First-principles data

[r2SCAN+rVV10 on rev-vdW-DF2 geometries] clean Cu(110), ordered monolayer of the amine C18H39N (R-NH2 → RNH2*, R = octadecyl), 4.46 × 10¹⁴ molecules/cm², 2 per cell (remark: not checked against measurements; a thicker slab binds a little more weakly): energy of reaction per attached molecule starting from the unfunctionalised substrate and the gas (negative if downhill) = -2.41 eV